[r2SCAN] In2O3 in the amorphous phase, O atom (bonded to 3 In; to 4 In without the defect; 2.99 Å from the defect) at an O vacancy holding one H (charge +1; as H on metal; the missing O was bonded to 4 In; nearest metals In at 2.2 Å, In at 2.2 Å, In at 2.4 Å, In at 2.6 Å and In at 3.6 Å) (remark: such values missed their lab check; a learned potential made the glass; includes a lasting rearrangement of the glass): ¹⁷O quadrupolar coupling constant C_Q = 5.49 MHz, electric field gradient asymmetry parameter = 0.06
[harmonic transition-state theory on rev-vdW-DF2] reaction Ni(CO)* → Ni* + CO* on Ni-terminated δ-Ni2Si(100) (axes b < a < c) (remark: this method missed its lab check on barriers): log₁₀ of the forward rate constant kf (s⁻¹) at 200 °C = 7.6, log₁₀ of the forward rate constant kf (s⁻¹) at 300 °C = 8.4, log₁₀ of the forward rate constant kf (s⁻¹) at 400 °C = 9.0, log10 of the reverse rate constant in s⁻¹ at 300 °C, per site at unit coverages = 8.8
[RPBE] chlorine atom replacing aluminum at the Σ3 [1-10](111) symmetric tilt grain boundary in IrAl of CsCl type, solute coverage of one atom per 0.62 nm² (remark: not checked against measurements): ΔE_seg for the lowest-energy segregation site, bulk IrAl substitutional reference (negative = attractive) = -1.66 eV
[r2SCAN+rVV10] Ti(OiPr)4 adsorbed on hydroxylated anatase TiO2(001), with 4.7 terminal OH per nm², undissociated, 0.39 molecules/nm² (remark: the real surface's reconstruction is left out): shortest bond length between an Ti atom of the adsorbate and an O atom of the surface = 2.10 Å, shortest bond length between an O atom of the adsorbate and an Ti atom of the surface = 2.06 Å, maximum change in Ti–O bond length upon adsorption = 0.164 Å, maximum change in C–O bond length upon adsorption = 0.043 Å, maximum change in C–H bond length upon adsorption = -0.010 Å
[HISS] amorphous In-Zn-O (In:Zn = 1:5) containing one interstitial O2 molecule, for EF at the CB minimum and a reservoir of O2 gas, at the edge of a void where it settles at charge 0 as triplet O2, one O having zero metal coordination and its partner attached to Zn at 2.34 Å (remark: a learned potential made the glass; not checked against measurements, and a related check on crystals missed; without dispersion; one site in one model; includes a lasting rearrangement of the glass): defect formation energy E^f[X^q] for q = 0 = 1.20 eV, defect formation energy E^f[X^q] for q = -1 = -0.60 eV, defect formation energy E^f[X^q] for q = -2 = -0.43 eV
[r2SCAN + SOC] skutterudite LaRu4P12, r2SCAN-relaxed structure: ballistic conductance per unit area across the (001) plane = 0.139 ×10¹⁵ S/m², ballistic conductance per unit area across the (110) plane = 0.149 ×10¹⁵ S/m², ballistic conductance per unit area across the (111) plane = 0.154 ×10¹⁵ S/m²
[r2SCAN] monoclinic ZrO2, space group P21/c, with La on 3.12% and Ta on 3.12% of cation sites, fully relaxed, single Zr30LaTaO64 SQS (remark: not checked against measurements): smallest of the three pseudocubic lattice parameters = 5.168 Å, intermediate pseudo-cubic cell parameter = 5.239 Å, largest pseudocubic lattice parameter = 5.337 Å
[r2SCAN+rVV10 with HSE06 band edges] 2H-tungsten(IV) selenide (P63/mmc), silicon atom occupying a selenium lattice site, under the most favourable growth conditions for the dopant, Δμ_Si = -0.5 eV and Δμ_Se = -0.92 eV relative to the elemental phases (remark: not checked against measurements): ΔEf(q = 0) with the Fermi energy at the VBM = 2.67 eV, ΔEf(q = -1) with the Fermi energy at the VBM = 3.20 eV, ΔEf(q = -2) with the Fermi energy at the VBM = 4.51 eV, formation energy with the Fermi level at midgap = 2.45 eV
[PBEsol + Boltzmann transport with a constant mean free path] BaRhGe3 (I4mm), r2SCAN-relaxed structure (remark: the same calculation in r2SCAN missed its lab check; a component's sign depends on the scattering that is assumed): ordinary Hall coefficient for B ∥ a and ωcτ ≪ 1 at 295 K (RH < 0 for electrons) = -0.597 ×10⁻¹⁰ m³/C, low-field ordinary Hall coeff. (295 K, B ∥ c, n-type negative) = 2.23 ×10⁻¹⁰ m³/C, ordinary Hall coefficient R0 in the weak-field limit at 295 K, averaged over directions (negative for electron-like carriers) = 0.345 ×10⁻¹⁰ m³/C
[ωB97M-V//ωB97X-D3(BJ)] gaseous Ni(NMe2)2, name: bis(dimethylamido)nickel (remark: a ground state's spin is unsure; spin-contaminated): N 2p character of the vertically ionized orbital = 70 %, H 1s character of the vertically ionized orbital = 15 %, Ni 3d character of the vertically ionized orbital = 12 %, root-mean-square (RMS) radius of the orbital from which the electron is removed in vertical ionization = 1.6 Å
[optB88-vdW//rev-vdW-DF2] reaction TiCpNCl* → TiNCl* + (Cp)* on N/Ti-terminated TiN(100) (remark: the same calculation in rev-vdW-DF2 missed its lab check; DFT didn't follow the whole path): activation energy from the adsorbed reactant = 1.29 eV
[r2SCAN+rVV10] Mo(110) (clean surface), inhibitor layer of acetic acid (bound by AcOH → C2H3O* + O* + ½ H2), 1.54 nm² supercell, coverage of 0.7 molecules/nm² (remark: the first product reacted further): mean carbon-molybdenum bond length to the surface = 2.26 Å, mean oxygen-molybdenum bond length to the surface = 2.22 Å, mean Bader charge of the largest adsorbed fragment of a molecule = -1.17 e, change in the cell's dipole moment from the uninhibited surface (positive if its positive end points outward) = 0.22 e Å
[rev-vdW-DF2] atomic nitrogen incorporated interstitially just below the Al-terminated (110) facet of Al3Ta, 1.4 N atoms/nm², lowest-energy site within 2.15 Å below the surface: N vib. freq. (fixed host, min. of 3 modes) = 234 cm⁻¹, vibrational wavenumber of N in the frozen host (intermediate mode of three) = 368 cm⁻¹, largest of the three nitrogen vibration frequencies in the rigid-lattice approximation = 682 cm⁻¹
[harmonic transition-state theory on optB88-vdW//rev-vdW-DF2] the reaction CH3NH* → CH3* + NH* on Si-terminated TiSi(210) (axes b < c < a) (remark: the same calculation in rev-vdW-DF2 missed its lab check on barriers): log₁₀ of the forward rate constant kf (s⁻¹) at 200 °C = 0.1, log₁₀ of the forward rate constant kf (s⁻¹) at 300 °C = 2.4, log₁₀ of the forward rate constant kf (s⁻¹) at 400 °C = 4.1, log10 of the reverse rate constant in s⁻¹ at 300 °C, per site at unit coverages = -4.1
[PBEsol] rutile-phase TiO2, (001)-oriented film strained by 25% of its lattice mismatch with RuO2, P42/mnm phase (remark: not checked against measurements): lowest Γ-point optical phonon frequency (24-atom cell, no LO-TO splitting) = 26 cm⁻¹, maximum optical phonon frequency at Γ (24-atom cell, LO–TO splitting neglected) = 806 cm⁻¹
[RPBE//r2SCAN+rVV10] hydroxylated MgO(111), with 13.1 bridging OH per nm², after adsorbing 6.6 HF per nm², removal of one surface atom as H2O(g), 0.92 nm² cell (remark: not checked against measurements; a rebuilt layer, which a real surface needn't reach; an upper bound): E_rem, lowest value among the sites found, any ligands sourced from the surface = 0.37 eV